Calculated properties

crystal & case & theory & remark & result \\
\hline
low-density amorphous InGaZnO$_{4}$ (mass density 5.53 g/cm³) containing an H_i defect & site average, E$_{F}$ at the conduction-band edge, referenced to ½H$_{2}$ & HSE06 (relaxed in HSE06) & a learned potential made the glass; not checked against measurements & formation energy (charge +1) -0.54 eV; formation energy (charge -1, counting only the hydride at -1) 0.80 eV \\
Ti(N(CH3)2)2(NH3)Cl adsorbed on N/Ti-terminated TiN(100) & - & r2SCAN+rVV10//rev-vdW-DF2 & the same calculation in rev-vdW-DF2 missed its lab check & formation energy (against Ti(s), CH4(g), NH3(g), HCl(g) and H2(g)) -1.81 eV \\
cyclic fragment cyclo[CH$_{2}$CH$_{2}$CH$_{2}$CH$_{2}$CH] on the Si-terminated PtSi(011) slab (cell axes b < a < c) & - & RPBE//rev-vdW-DF2 & the same calculation in rev-vdW-DF2 missed its lab check & formation energy (against CH4(g) and H2(g)) 4.09 eV \\
HCO on Si-terminated RhSi(011) (MnP prototype, axes b < a < c) & - & optB88-vdW//rev-vdW-DF2 & the same calculation in rev-vdW-DF2 missed its lab check & formation energy (against CH4(g), H2O(g) and H2(g)) 1.36 eV \\
Mo(CH3NCH2)(N(CH3)2) adsorbed on Mo(111) & - & r2SCAN+rVV10//rev-vdW-DF2 & the same calculation in rev-vdW-DF2 missed its lab check & formation energy (against Mo(s), CH4(g), NH3(g) and H2(g)) 1.58 eV \\
cyclo-CCH$_{2}$CH$_{2}$CHCHCH$_{2}$CH$_{2}$CH_ads at the Ru(0001) surface & - & r2SCAN+rVV10//rev-vdW-DF2 & the same calculation in rev-vdW-DF2 missed its lab check & formation energy (against CH4(g) and H2(g)) 6.61 eV \\
SiN on Si-terminated C54-TiSi$_{2}$(111) & - & optB88-vdW//rev-vdW-DF2 & the same calculation in rev-vdW-DF2 missed its lab check & formation energy (against NH3(g), SiH4(g) and H2(g)) -0.34 eV \\
CF$_{3}$CO/Ir(211) & - & rev-vdW-DF2 & this method missed its lab check & formation energy (against H2O(g), CH4(g), HF(g) and H2(g)) 3.12 eV \\
V_OH defect (one H inside an O vacancy) in a-In-Ga-Zn-O with In:Ga:Zn = 4:1:1 & mean over 4 sites with 4 In around the site, Fermi level at the conduction band minimum, against ½O2 and ½H2 & DFT-HSE06 & a learned potential made the glass; not checked against measurements & formation energy (charge +1) 2.96 eV \\
Ta(NH3)Br2 adsorbed on N-terminated ε-TaN(10-11) & - & optB88-vdW//rev-vdW-DF2 & the same calculation in rev-vdW-DF2 missed its lab check; some starts fell apart, so it may be short-lived & formation energy (against Ta(s), HBr(g), NH3(g) and H2(g)) -5.19 eV \\
O at an interstitial site in amorphous In-Ga oxide (In:Ga = 1:5 at. ratio) & at a site where it rests at charge 0 as a peroxide ion, with O bonded to Ga at 1.97 Å, Ga at 2.01 Å, and O bonded to Ga at 1.95 Å, In at 2.23 Å, Fermi level at the conduction band minimum, against ½O2 & HISS & a learned potential made the glass; not checked against measurements, and a related check on crystals missed; one site in one model & formation energy (charge 0) 0.82 eV; formation energy (charge -2) -2.12 eV \\
Mo(HN(CH3)2)N adsorbed on Mo/N-terminated β-Mo2N(001) & - & RPBE//rev-vdW-DF2 & the same calculation in rev-vdW-DF2 missed its lab check; the program warned about an electronic state & formation energy (against Mo(s), CH4(g), NH3(g) and H2(g)) 2.90 eV \\